gaseous Fe(C7H6N)(C5H5) (C7H6N has SMILES N#CC[c-]1cccc1), corresponding to the crystal of space group P21/c with a primitive cell of 4 formula units by rev-vdW-DF2 -> dipole moment 3.79 D, lowest harmonic vibrational wavenumber 36 cm^-1, mean Fe–C bond distance 2.033 Å
In-Ga-O in the amorphous phase (In:Ga at. ratio 2:1), O atom (bonded to 1 In and 2 Ga; 2.22 Å from the defect) at interstitial H (charge -1; as H on metal; nearest metals In at 1.8 Å, In at 2.0 Å, Ga at 2.4 Å, Ga at 3.3 Å and Ga at 3.6 Å) by r²SCAN (remark: such values missed their lab check; a learned potential made the glass; usually not the lowest form at this charge) -> ¹⁷O QCC (C_Q) 4.58 MHz, asymmetry parameter of the nuclear quadrupole interaction 0.48
a shorted capacitor of polar (Pca21) Hf0.5Zr0.5O2 (001) between Ti-ended TiN(111) electrodes, 8 cation planes thick, ordered alloy, rock-salt TiN strained to fit the film, abrupt single-domain model, polarization counted from cubic fluorite, with 1/2 O added and 1/2 H added for each outermost cation at its top interface, polarized away from the top interface by LDA on r²SCAN+rVV10 geometries (remark: the same calculation in HSE06 missed its lab check; the film became distorted at an interface) -> n-type Schottky barrier with polarisation pointing away from the interface 0.65 eV, n-type SBH (polarization into the interface) 0.27 eV, p-type Schottky barrier with polarisation pointing away from the interface 3.31 eV, hole barrier height for polarization directed toward the interface 3.69 eV
monoclinic ZrO2 (P21/c), C on O's site next to Ga on Zr's site, charge +3, at a 3-fold site of O, C1 symmetry by r²SCAN -> average C–O bond length over 2 bonds to the defect C 1.272 Å, total spin magnetic moment 0 μ_B
(101) face of alpha-cristobalite SiO$_2$ carrying 4.9 hydroxyls per square nanometre as single silanols, C atom (in C12H14O3Y; bonded to H, 2 C and Y; one of 6 alike) of the adsorbed product of the step O-Y(MeCp)2* + O3 → O-Y(MeCp)(MeCpO3)* (earlier: Y(MeCp)3 binds at O-H and loses MeCp as MeCpH), coverage 0.61 × 10¹⁴ cm⁻² by PBEsol ΔSCF on r²SCAN+rVV10 geometries (remark: not checked against measurements; the product may have lower forms) -> core-level C 1s binding-energy shift (relative to C bonded to H, 2 C and Y in gaseous Y(MeCp)3, C-C 1.41 Å, C-Y 2.72 Å) -0.21 eV
cubic niobium nitride (Fm$\bar{3}$m, no. 225), shear plane (111), shear direction [$\bar{1}$$\bar{1}$2], remaining stresses zero by r²SCAN (remark: in r2SCAN the structure is unstable, or nearly so, even before it's strained) -> true shear stress τ at γ = 21% 21.9 GPa, true shear stress τ at γ = 24.5% 23.8 GPa, true shear stress τ at γ = 28% 25.0 GPa, true shear stress τ at γ = 29.9% 25.2 GPa, true shear stress τ at γ = 31.5% 25.1 GPa, true shear stress τ at γ = 33.2% 24.5 GPa
aqueous conversion of [Mn(SO4)(H2O)5]⁺ (octahedral, quintet, ligand bound by 1 sulfuryl O) to [Mn(HSO4)(OH)(H2O)4]⁺ (octahedral, quintet, ligand bound by 1 sulfuryl O, protonated at sulfuryl O), balanced by liquid water; ligand, in any protonation state: sulfate by r²SCAN-D4/SMD//B3LYP-D4 with no outer waters (remark: not checked against measurements) -> standard Gibbs free energy change at 25 °C 3.8 kJ/mol
amorphous In-Zn oxide (In:Zn = 2:1), O atom (bonded to 3 In and 1 Zn; 3.34 Å from the defect) at an O vacancy (charge 0; the missing O was bonded to 3 In; nearest metals In at 1.9 Å, In at 2.0 Å, In at 2.5 Å, Zn at 3.0 Å and Zn at 3.1 Å) by r²SCAN (remark: not checked against measurements; a learned potential made the glass; with the core hole its sign may differ) -> O 1s binding energy shift without final-state effects, relative to the O average in the defect-free film -0.21 eV, O 1s binding energy shift without final-state effects, relative to the same atom in the absence of the defect -0.09 eV
interstitial oxygen close to the interface of a-Al$_2$O$_3$ on 1L MoS$_2$, 2.1 Å inside amorphous Al$_2$O$_3$ from interface 1, 1×Al + 1×O bonding in charge state +2, 2×Al + 1×H in charge state -2 by HSE06+D3(BJ) (remark: one site in one model; the defect moves or rebonds away from this site) -> integrated spin density in charge state -1 1 μ_B, nearest-neighbor distance of the O atom, to H, charge state -1 0.983 Å, intrinsic atomic orbital (IAO) partial charge of O in charge state -1 -0.81 e, largest atomic Hirshfeld spin population, on O, charge state -1 0.65 μ_B
single interstitial Co atom in a-Zr$_2$Al$_2$O$_7$, charge state -1, E$_F$ at midgap, averaged over the lowest-energy site of each cell by r²SCAN (remark: not checked against measurements; a learned potential made the glass) -> solution energy relative to bulk Co 3.84 eV, dissolution energy with respect to a free Co atom -0.78 eV
RuSi (Pm-3m), Rh migration by the vacancy mechanism, on Ru's site, paired with a vacancy of Ru, rich limits set by the pure elements or spontaneous vacancies, ignoring other compounds by r²SCAN (remark: this method missed its lab check; an upper bound; sensitive to the numerical settings; diffusion in real samples may be far faster) -> activation energy for diffusion including vacancy formation in the ruthenium-rich limit 4.99 eV, activation energy for diffusion including vacancy formation in the silicon-rich limit 4.72 eV
hydrolytic Si–O scission aided by H$_3$PO$_4$(aq) in the Si(CH$_3$)(OH)$_2$-OH cluster representing a low-k SiCOH dielectric, extra explicit waters: 3, etchant: 1 M, mechanism: direct (no adduct), path: alternative to the lowest found by r²SCAN-D4/SMD//B3LYP-D4 (remark: this method missed its lab check) -> Gibbs free energy barrier at 25 °C (largest rise from the reactants or any preceding minimum) 79.3 kJ/mol